Calculated properties

Formula, Space group, System, Theory, Result
WO₃, "Pm-3m, no. 221", -1% biaxial strain in the (001) plane, PBE, softest optical mode frequency at q = 0 (negative if unstable) -304.2 cm⁻¹
Ga₃YN₄, "P-6m2, no. 187", -, PBE, ρ 5.616 g/cc; mean nearest-neighbor separation 2.092 angstrom; unit cell dimension a 3.676 angstrom; cell length c 8.946 angstrom; average distance from the Y site to its 3 nearest neighbors 2.123 angstrom